Calculated properties

Calculations on γ-cesium lead iodide (Pnma, No. 62) (-1% biaxial strain in the (001) plane) with PBEsol yield a lowest optical phonon at the zone centre (negative if imaginary) of 16.90 cm⁻¹.
Calculations on rhombohedral V2MoN3 (vanadium molybdenum nitride) (R32, No. 155) (on the lattice of Ta2MoN3) with r2SCAN (remark: without LO-TO splitting) yield a highest zone-center phonon of 492 cm-1.
Calculations on chalcopyrite zinc tin phosphide (I-42d, No. 122) with PBE0 yield a theoretical smallest direct gap of 2.285 eV. In the lab, it shows a band gap of 1.66 eV (298 K, direct).
Calculations on tetragonal Hf2Lu2O5Se2 (I4/mmm, No. 139) with PBEsol yield an electron effective mass of 0.60 m_e.